{"formula": "ε-In2S3(0001) slab", "case": "11.9 Å thick layer", "xc": "PBEsol+D3(BJ)", "remark": "doubtful: it includes the strain energy of another functional's geometry", "surface formation energy [J m⁻²]": 0.44}
{"formula": "InGaO3(0001) slab", "sg": "R-3, rhombohedral", "case": "9.3 Å thick layer", "xc": "DFT-LDA", "surface formation energy [J m⁻²]": 1.38}
{"formula": "HfTiN", "sg": "Cmmm", "case": "(010) surface, 11.2 Å film", "xc": "SevenNet-l3i5 (machine-learned potential)", "surface formation energy [J m⁻²]": 1.63}
{"formula": "ZnSiN2", "sg": "R-3m", "case": "(11-20) surface, 8.5 Å film", "xc": "DFT (PBE)", "surface formation energy [J m⁻²]": 1.35}
{"formula": "iridarsenite (IrAs2)", "sg": "P21/c, monoclinic", "case": "(001) surface, 5.7 Å thick layer", "xc": "SevenNet-0 (machine-learned potential)", "surface formation energy [J m⁻²]": 0.83}
{"formula": "MgAgAs-type TiPtGe(110) slab", "case": "6.4 Å thick layer", "xc": "PET-OMAD-S (machine-learned potential)", "surface formation energy [J m⁻²]": 2.00}
{"formula": "ZrTa2C3", "sg": "Immm", "case": "(010) surface, 9.1 Å film", "xc": "DFT-LDA", "remark": "doubtful: it includes the strain energy of another functional's geometry", "surface formation energy [J m⁻²]": 1.98}
{"formula": "SnGe2Te3(010) slab", "sg": "Cm, monoclinic", "case": "8.6 Å thick layer", "xc": "PW91", "remark": "doubtful: it includes the strain energy of another functional's geometry", "surface formation energy [J m⁻²]": 0.21}
{"formula": "S(001) slab", "sg": "Pm-3m, cubic", "case": "5.1 Å thick layer", "xc": "DFT (PBE)", "surface formation energy [J m⁻²]": 0.20}
{"formula": "Co3Ge2", "sg": "P-6m2", "case": "(11-20) surface, 7.7 Å film", "xc": "DFT (PBE)", "remark": "doubtful: it includes the strain energy of another functional's geometry", "surface formation energy [J m⁻²]": 1.39}
{"formula": "TiTaAgAl3(010) slab", "sg": "Amm2, orthorhombic", "case": "4.0 Å thick layer", "xc": "PET-MAD-S 1.6 (machine-learned potential)", "surface formation energy [J m⁻²]": 1.88}
{"formula": "ordered Zr0.5Ti0.5Si(010) slab", "sg": "P21/m, monoclinic", "case": "7.4 Å thick layer", "xc": "rVV10", "remark": "doubtful: it includes the strain energy of another functional's geometry", "surface formation energy [J m⁻²]": 1.93}
{"formula": "Ti3MoN2", "sg": "Imm2", "case": "(010) surface, 6.2 Å film", "xc": "r2SCAN meta-GGA", "surface formation energy [J m⁻²]": 1.99}
{"formula": "Ti(11-20) slab", "sg": "P6/mmm, hexagonal", "case": "9.0 Å thick layer", "xc": "PW91", "surface formation energy [J m⁻²]": 2.12, "experiment": "Ti (phase not stated): mean surface energy 1.7 J/m² (high temperature, printed temperature unit doubtful)"}
{"formula": "CoCu3(110) slab", "sg": "Fm-3m, cubic", "case": "4.1 Å thick layer", "xc": "PET-OMat-S (machine-learned potential)", "surface formation energy [J m⁻²]": 1.56}
{"formula": "cubic Mn3Ga(110) slab", "sg": "Fm-3m, cubic", "case": "4.0 Å thick layer", "xc": "DFT-LDA", "remark": "not the ground state; doubtful: it includes the strain energy of another functional's geometry", "surface formation energy [J m⁻²]": 2.22}
{"formula": "Na2CdSi(110) slab", "sg": "F-43m, cubic", "case": "9.9 Å thick layer", "xc": "r2SCAN meta-GGA", "surface formation energy [J m⁻²]": 0.44}
{"formula": "Mo3Al(010) slab", "sg": "Immm, orthorhombic", "case": "4.4 Å thick layer", "xc": "DFT (PBE)", "surface formation energy [J m⁻²]": 2.34}
{"formula": "TiSiO4(001) slab", "sg": "P21, monoclinic", "case": "4.8 Å thick layer", "xc": "DFT (PBE)", "remark": "doubtful: it includes the strain energy of another functional's geometry", "surface formation energy [J m⁻²]": 1.21}
{"formula": "CoPtNi", "sg": "Imm2", "case": "(010) surface, 7.3 Å film", "xc": "EAM (force field)", "surface formation energy [J m⁻²]": 2.40}
{"formula": "LaLuO3", "sg": "P3m1", "case": "(11-20) surface, 7.5 Å film", "xc": "PBE+D3(BJ)", "remark": "doubtful: it includes the strain energy of another functional's geometry", "surface formation energy [J m⁻²]": 1.26}
{"formula": "ordered Hf0.5Ti0.5GeSi(110) slab", "sg": "F222, orthorhombic", "case": "6.5 Å thick layer", "xc": "DFT (PBEsol)", "surface formation energy [J m⁻²]": 1.83}
{"formula": "Hf4CN(010) slab", "sg": "Cmmm, orthorhombic", "case": "15.1 Å thick layer", "xc": "SevenNet-l3i5 (machine-learned potential)", "surface formation energy [J m⁻²]": 1.15}
{"formula": "ZnSiSb2(11-20) slab", "sg": "R3m, rhombohedral", "case": "8.6 Å thick layer", "xc": "DFT (PBE)", "surface formation energy [J m⁻²]": 0.39}